tetragonal CaFeGe2Ir (I-4m2, No. 119) | PET-OMat-S (machine-learned potential) (remark: without LO-TO splitting) | highest Γ-point phonon frequency 272 cm^-1
cubic IrSc2Zn (Fm-3m, No. 225) | DFT-LDA (remark: without LO-TO splitting) | highest Γ-point phonon frequency 273 cm^-1
orthorhombic La2MgO5Sr (Immm, No. 71) | DFT (PBEsol) (remark: without LO-TO splitting) | highest Γ-point phonon frequency 763 cm^-1
monoclinic Ba8H8SeTe3 (C2/m, No. 12) | PET-OMat-S (machine-learned potential) (remark: without LO-TO splitting) | highest Γ-point phonon frequency 847 cm^-1
monoclinic C6H11F6N2P (P2_1/c, No. 14) | r2SCAN+D3(BJ) (remark: without LO-TO splitting) | highest Γ-point phonon frequency 3309 cm^-1
Ru4CuNi (P3m1) | PET-OMat-S (machine-learned potential) (remark: without LO-TO splitting) | highest Γ-point phonon frequency 276 cm^-1
hexagonal GdGePd (P-62m, No. 189) | r2SCAN meta-GGA (remark: without LO-TO splitting) | highest Γ-point phonon frequency 191 cm^-1
Pb3STe2 (Immm) | PET-OMat-S (machine-learned potential) (remark: without LO-TO splitting) | highest Γ-point phonon frequency 157 cm^-1
monoclinic Au6HfMn (C2/m, No. 12) | PET-OMat-S (machine-learned potential) (remark: without LO-TO splitting) | highest Γ-point phonon frequency 151 cm^-1
Ti3Pt12Cu (P4/mmm) | DFT (PBEsol) (remark: without LO-TO splitting) | highest Γ-point phonon frequency 264 cm^-1
tetragonal CoSe2Zn (P-4m2, No. 115) | rVV10 (remark: not the ground state; without LO-TO splitting) | highest Γ-point phonon frequency 232 cm^-1
orthorhombic CaCu3InS4 (Ama2, No. 40) | PET-OMat-S (machine-learned potential) (remark: without LO-TO splitting) | highest Γ-point phonon frequency 349 cm^-1
monoclinic C4Hf2ScTa (P2/m, No. 10) | PET-OMAD-S (machine-learned potential) (remark: without LO-TO splitting) | highest Γ-point phonon frequency 691 cm^-1
trigonal GaIn2SSe2 (P3m1, No. 156) | SevenNet-l3i5+D3(BJ) (machine-learned potential) (remark: without LO-TO splitting) | highest Γ-point phonon frequency 278 cm^-1
tetragonal Pd2Sn2Y (I4/mmm, No. 139) | PET-MAD-S 1.6 (machine-learned potential) (remark: without LO-TO splitting) | highest Γ-point phonon frequency 216 cm^-1
monoclinic Cu6MnRh2 (C2/m, No. 12) | SevenNet-0 (machine-learned potential) (remark: without LO-TO splitting) | highest Γ-point phonon frequency 217 cm^-1